{"formula": "double perovskite La₂MgTiO₆", "case": "temp. 300 K", "xc": "DFT (r2SCAN)", "lattice thermal conductivity [W m-1 K-1]": 4.3, "lattice thermal conductivity without isotope scattering [W m-1 K-1]": 4.3, "κ_lat (grain size 100 nm) [W m-1 K-1]": 2.7, "phonon thermal diffusivity [mm²/s]": 1.6, "constant-volume volumetric heat capacity ρc_v [MJ/(m³ K)]": 2.69, "heat-capacity-weighted anharmonic phonon linewidth as a percentage of frequency": 3.0}
{"formula": "Bi2Al4O9", "sg": "Pbam", "case": "at 600 K", "xc": "DFT (r2SCAN)", "median mean free path of heat-carrying phonons [nm]": 40, "thermal-conductivity-weighted median phonon group velocity [km/s]": 2.8, "median lifetime of heat-carrying phonons [ps]": 13}
{"formula": "orthorhombic CaBi₂Ta₂O₉", "sg": "Cmc2₁, no. 36", "xc": "DFT (r2SCAN)", "heat of formation [eV/atom]": -2.61}
{"formula": "ZrTi2O6", "sg": "Cm", "xc": "DFT (r2SCAN)", "highest longitudinal-optic (LO) polar mode frequency [cm⁻¹]": 878}
{"formula": "tetragonal CaLaPd", "sg": "I4mm, no. 107", "xc": "DFT (r2SCAN)", "dNN(La–Pd) [Å]": 3.05, "dNN(Ca–Pd) [Å]": 3.15}
{"formula": "rhombohedral SnP₂Se₃S₃", "sg": "R3, no. 146", "case": "temp. 300 K", "xc": "r2SCAN+rVV10", "ω at 50% κph accumulation (100 nm grains) [cm⁻¹]": 41, "ω at 90% κph accumulation (100 nm grains) [cm⁻¹]": 75}
{"formula": "triclinic CaAsO₃", "sg": "P1̄, no. 2", "case": "free carriers (electrons)", "xc": "r2SCAN + SOC", "peak relaxation-time-normalized power factor at 300 K [×10¹⁰ W/(m K² s)]": 9.1, "peak relaxation-time-normalized power factor at 600 K [×10¹⁰ W/(m K² s)]": 17, "peak relaxation-time-normalized power factor at 900 K [×10¹⁰ W/(m K² s)]": 22}
{"formula": "δ′-Ti₂N", "sg": "I4₁/amd, no. 141", "xc": "DFT (r2SCAN)", "∂Pa/∂T at constant strain at 300 K [MPa/K]": 3.0, "thermal pressure coefficient along the b axis at 300 K [MPa/K]": 3.0, "temperature derivative of thermal pressure in the c direction at 300 K [MPa/K]": 2.6}
{"formula": "tetragonal BeZnGe₂As₄", "sg": "I4̄2m, no. 121", "case": "free carriers (electrons)", "xc": "r2SCAN + SOC", "remark": "The undoped crystal's own electrons and holes change the coefficient by 10 μV/K or more up to 10¹⁸ per cm³ at 300 K, up to 10¹⁹ at 600 K and up to 10¹⁹ at 900 K, and the second set's often at heavier doping and lower temperature too. Those values hang on the gap, and on giving electrons and holes the same relaxation time. r2SCAN can close a real gap. HSE06 gives these bands a gap of 0.37 eV", "(PF/τ)_max (600 K, abs(S) ≥ 100 μV/K) [×10¹⁰ W/(m K² s)]": 8.5, "(PF/τ)_max (900 K, abs(S) ≥ 100 μV/K) [×10¹⁰ W/(m K² s)]": 20}
{"formula": "RbY(SeO3)2", "sg": "Pnma", "case": "at 300 K", "xc": "DFT (r2SCAN)", "cutoff frequency for 50% of the phonon heat transport [cm⁻¹]": 39, "cutoff frequency for 90% of the phonon heat transport [cm⁻¹]": 166}
{"formula": "trigonal La₃Al₂CrO₉", "sg": "P3̄m1, no. 164", "xc": "r2SCAN+U", "remark": "has imaginary modes", "maximum imaginary frequency in the phonon spectrum (given as negative) [cm⁻¹]": -149, "maximum phonon wavenumber [cm⁻¹]": 803}
{"formula": "Cu3VTe3S", "sg": "R3m", "xc": "DFT (r2SCAN)", "theoretical spin-orbit-corrected direct band-gap energy [eV]": 1.07}
{"formula": "Sc2AlVO6", "sg": "R3", "xc": "r2SCAN+U", "phonon free energy Fph(50 K) [meV/atom]": 73, "phonon free energy Fph(100 K) [meV/atom]": 73, "phonon free energy Fph(200 K) [meV/atom]": 67, "phonon free energy Fph(298 K) [meV/atom]": 55, "phonon free energy Fph(600 K) [meV/atom]": -17, "phonon free energy Fph(1000 K) [meV/atom]": -168}
{"formula": "LN-type ZnTiO₃", "case": "XPS Ti 2p3/2 signal", "xc": "hybrid DFT (HSE06)", "EB referred to the valence-band maximum (VBM) [eV]": 455.25}
{"formula": "Al2CrF9", "sg": "P-3m1", "xc": "r2SCAN+U and HSE06", "high-frequency dielectric constant": 1.98, "lattice contribution to the static dielectric constant": 2.82, "refractive index (RI)": 1.41, "birefringence": 0.000, "reflectivity below the band gap": 0.028, "electronic polarisability [Å³ per formula unit]": 8.68}
{"formula": "CaMg2ZnF8", "sg": "Cmmm", "case": "electrons", "xc": "HSE06 + SOC", "thermopower S with 1e+18 carriers/cm³ at 900 K [μV/K]": -559, "thermopower S with 1e+19 carriers/cm³ at 900 K [μV/K]": -362, "thermopower S with 1e+20 carriers/cm³ at 900 K [μV/K]": -176}